Computed values

SevenNet-0 (machine-learned potential) predicts that FeNiSb (space group #189) (remark: not the ground state) has a volume of 15 Å3/atom. DFT-LDA predicts that Sc2RhNi (space group #123) has a ΔEf of -0.8 eV per atom. PET-MAD-S 1.6 (machine-learned potential) predicts that Cs2ThAu2Se4 (space group C2/m) (remark: without LO-TO splitting) has a highest Γ-point phonon frequency of 205 cm-1. r²SCAN predicts that Mg2CdZnSe4 (space group #160) (remark: without LO-TO splitting) has a highest Γ-point phonon frequency of 321 cm-1. DFT-LDA gives ordered SbSe1.5S0.5 (space group #8) (remark: doubtful: it includes the strain energy of another functional's geometry) a ΔEf of -0.2 eV per atom. GGA-PBEsol gives magnesium boron nitride (space group #123) (at 8 GPa) (remark: without LO-TO splitting) a highest Γ-point phonon frequency of 1785 cm-1. GGA-PBEsol gives MgHfAgZn (space group #216) an electrical resistivity at 300 K of 14 uOhm cm. PBEsol+DMFT predicts that LaPdNiZn (space group R3m) has a calculated band gap of 0.0 eV. r²SCAN predicts that Ba2SrLa3Ca6 (space group #107) (+1.5% biaxial strain in the (110) plane) has a strain along the (110) plane normal of -1.488 %. GGA-PBEsol predicts that RhPSe (space group #198) has a volume of 16 Å3/atom. rMS-RPBEl predicts that Ti4GeC2S (space group #187) has a volume of 13 Å3/atom. HSE predicts that Cu2HgGeSe2Te2 (space group #42) (-1.6% biaxial strain in the (010) plane) has a volume of 26 Å3/atom. r²SCAN gives rutile tin dioxide (-1.5% uniaxial strain along [110]) an elastic strain energy of 3.440 meV per atom and a longitudinal stress in uniaxial tension (+) or compression (−) of -5.687 GPa. r²SCAN predicts that TaTiGeSi3 (space group #5) has a density of 7.300 g/cc, an average nearest-neighbor distance of 2.553 angstrom, a lattice parameter a of 4.841 angstrom, a unit cell dimension b of 8.397 angstrom, a length of lattice vector c of 4.942 angstrom and a β angle of the conventional unit cell of 119.1 deg. r²SCAN gives Mg4SSe2Te (space group #115) (+0.8% uniaxial strain along [110]) an elastic strain energy of 0.167 meV per atom and a longitudinal stress in uniaxial tension (+) or compression (−) of 0.251 GPa. PET-MAD-S 1.6 (machine-learned potential) gives NaRhTe2 (space group #166) (remark: without LO-TO splitting) a highest Γ-point phonon frequency of 207 cm-1.